Calculated properties

## Ca$_2$Ti$_2$As$_2$OCl$_2$ (space group I4/mmm, tetragonal), under biaxial strain of +0.75% in the (001) plane
r2SCAN results
electronic density of states near the Fermi level (within about 0.2 eV): 0.245 states/eV per atom
spin polarisation of the electronic states near the Fermi level: 56.59 %
largest atomic spin magnetic moment: 0.638 Bohr magnetons